Calculated properties

According to r²SCAN+rVV10, ScSbF₆ [P4₂/mcm, no. 132] has a ρ_calc of 4.49 g/cm3, an energy relative to competing phases of 106 meV per atom and a cohesive energy of the solid of 4.83 eV/atom. At the r²SCAN+U level, VIrO₃ [P3̄1m, no. 162] shows a highest magnetic moment on any atom of 0.83 μB and a magnitude of the spin polarization at the Fermi level of 70 %.